## Mo(110) with half a monolayer of O adsorbed at three-fold hollows in a (2×1) pattern, Si atom (bonded to 3 H and N) of intact adsorbed SiH3(NiPr2), adsorbed at a surface density of 0.89 × 10¹⁴ per cm²
RPBE ΔSCF on r2SCAN+rVV10 geometries results
remark: not checked against measurements; at best metastable, as a reacted form is lower
core-level Si 2p3/2 binding-energy shift (relative to Si bonded to 3 H and N in gaseous SiH3(NiPr2), after adding the adsorbate-free surface's work function): -0.76 eV

## amorphous In-Zn oxide (In:Zn = 1:2), In atom (bonded to 6 O; 2.81 Å from the defect) at an O vacancy holding two H (charge +2; as one H on metal and a hydroxyl; the missing O was bonded to 2 In and 2 Zn; nearest metals Zn at 2.0 Å, In at 2.1 Å, In at 2.6 Å, Zn at 3.0 Å and Zn at 3.0 Å)
r2SCAN meta-GGA results
remark: such values missed their lab check, which had only other elements; a learned potential made the glass
quadrupole coupling C_Q of ¹¹⁵In: -285 MHz
field-gradient asymmetry η: 0.51

## the aqueous reaction H2O + Ga(OH)2(OGaF2(H2O))(H2O) → GaF2(OH)(H2O) + Ga(OH)3(H2O), undissociated molecules at 1 mol/L in pure water, no explicit solvent
r2SCAN-D4/SMD//B3LYP-D4 results
remark: checked against only a few measurements
Gibbs energy of reaction at 25 °C: 40.5 kJ/mol

## unsupported (11-20) nanosheet of 10 cation layers taken from the wurtzite polymorph of GaN (P6_3mc), in-plane lattice: relaxed, reference area: as cut, surfaces: bare
r2SCAN+rVV10 results
remark: not checked against measurements; the k-mesh can miss a band edge
ionisation energy (mean of both faces): 6.11 eV
electron affinity (mean of both faces): 3.95 eV
calculated band gap (counting any surface states): 2.2 eV

## gas-phase ion-pair formation e⁻ + HMe-amd → Me-amd⁺ (rearranged) + H⁻ + e⁻, parent molecule: N,N'-dimethylacetamidine
CCSD(T)//ωB97X-D3(BJ) results
remark: not checked against measurements
thermochemical threshold energy at 0 K: 11.55 eV

## anatase polymorph of TiO2 doped substitutionally with 2 Ga (for Ti) and interstitially with 2 Li per 8 formula units, minimum-energy configuration among those examined, no residual stress, sp. gr. P-1, anatase parent-cell axes (a ≤ b)
PBEsol on r2SCAN+rVV10 geometries results
remark: not checked against measurements
mean Born effective charge of O along a: -2.97 e
mean Born effective charge of O along b: -2.84 e
mean Born effective charge of O along c: -2.59 e
mean Born effective charge of Li along a: 0.98 e
mean Born effective charge of Li along b: 0.98 e
mean Born effective charge of Li along c: 1.07 e

## N2H4 adsorbed on Ru(0001) precovered with 0.6 cymene per nm², 1.59 nm² cell, cymene: p-cymene
rev-vdW-DF2 results
net Bader charge on the adsorbate: 0.14 e
work function change on adsorption: -0.63 eV
highest harmonic wavenumber of the adsorbate: 3349 cm-1

## the gas-phase dissociation TaCl3(NMe2)⁻ → TaCl3 + NMe2⁻
ωB97M-V//ωB97X-D3(BJ) results
remark: not checked against measurements; a ground state's spin is unsure; spin-contaminated
dissociation energy at 0 K: 4.37 eV

## HfF4(100) carrying one additional HfF4 formula unit, reaction Hf* + 4 F* + 4 SiCl4(g) → HfCl4(g) + 4 SiFCl3(g) at the added Hf atom (originally bonded to 6 F), A = 1.52 nm² per surface cell
r2SCAN+rVV10 results
remark: this method missed its lab check on which materials etch
overall reaction energy per atom removed: 0.71 eV

## a-In-Zn-O (cation ratio In:Zn = 1:5), O atom (bonded to 1 In and 3 Zn; 3.51 Å from the defect) at an O vacancy holding one H (charge -1; as H on metal; the missing O was bonded to 4 Zn; nearest metals Zn at 1.8 Å, Zn at 1.9 Å, Zn at 2.4 Å, Zn at 2.6 Å and Zn at 3.2 Å)
r2SCAN meta-GGA results
remark: not checked against measurements; a learned potential made the glass; it may ionize in a larger cell; metals trap two of the electrons, and in HSE06 such forms are almost never as stable as charge +1; without the cell's charged background, about 0.2 eV higher per unit of positive charge; with the core hole its sign may differ
initial-state O 1s binding-energy shift (relative to its element's mean in the defect-free film): 0.40 eV
initial-state O 1s binding-energy shift (relative to the same atom without the defect): -0.23 eV

## surface reaction SiH2Br_ads → SiHBr_ads + H_ads on single-crystal W(110)
r2SCAN+rVV10//rev-vdW-DF2 results
remark: not checked against measurements
reaction energy (each species adsorbed separately): -0.50 eV

## dimerized Si(100) (2×1) with a monolayer of H, one on each dimer atom, O atom (in CO; bonded to C) of reacted CO (inserted into a surface Si-Si bond), adsorbed at a surface density of 0.85 × 10¹⁴ per cm²
PBEsol ΔSCF on r2SCAN+rVV10 geometries results
remark: not checked against measurements; other products may be lower; less sure, as electrons probably drifted into a level that the hole pulls down
core-level O 1s binding-energy shift (relative to O bonded to C in gaseous CO): -7.15 eV